{"compound": "TeAsBr", "space_group": "P3m1", "method": "rev-vdW-DF2", "hole effective mass mh* harmonically averaged over directions [m₀]": 0.586, "G_Hill [GPa]": 17.59, "polycrystalline Young's modulus (Hill) [GPa]": 43.86, "total energy with respect to the C2/m structure [meV/atom]": -33.53, "polycrystalline Poisson's ratio ν (Hill average)": 0.247}
{"compound": "Sr4PBiS", "space_group": "I4mm", "system": "at p = 3 GPa", "method": "PBEsol", "hole effective mass mh* harmonically averaged over directions [m₀]": 0.484}
{"compound": "GaNa4Cl5", "space_group": "C2/m", "method": "PBEsol", "hole effective mass mh* harmonically averaged over directions [m₀]": 2.090}
{"compound": "BiSbTe3", "system": "2D slab", "method": "PBEsol", "hole effective mass mh* harmonically averaged over directions [m₀]": 0.462}
{"compound": "α-WCl6", "method": "r2SCAN+rVV10", "remark": "doubtful", "hole effective mass mh* harmonically averaged over directions [m₀]": 1.331}
{"compound": "urea phase IV (CH4N2O)", "system": "at p = 0.5 GPa", "method": "r2SCAN+rVV10", "hole effective mass mh* harmonically averaged over directions [m₀]": 3.921}
{"compound": "InSnO3", "space_group": "P-31m", "method": "LAK", "hole effective mass mh* harmonically averaged over directions [m₀]": 0.912}
{"compound": "AgYSTe", "space_group": "R-3m", "system": "fixed YAuSTe cell", "method": "rev-vdW-DF2", "hole effective mass mh* harmonically averaged over directions [m₀]": 0.166}
{"compound": "Zn2Ca3SrN2As2", "space_group": "Pm", "method": "r²SCAN", "hole effective mass mh* harmonically averaged over directions [m₀]": 0.246, "median photon energy hν for optical transitions [eV]": 4.204}
{"compound": "Cd2PbSnBr4I4", "space_group": "P-1", "system": "(100) in-plane biaxial strain of +2.25%", "method": "rVV10", "hole effective mass mh* harmonically averaged over directions [m₀]": 1.410, "E(ε) − E(0) [meV/atom]": 3.713, "mean in-plane stress σ∥ (positive = tensile) [GPa]": 0.691}
{"compound": "ScNaO2", "space_group": "R-3m", "system": "fixed NaYbO2 cell", "method": "MVS", "hole effective mass mh* harmonically averaged over directions [m₀]": 2.321}
{"compound": "CS2", "space_group": "Pbcn", "method": "vdW-DF3-opt2", "remark": "doubtful", "hole effective mass mh* harmonically averaged over directions [m₀]": 1.454}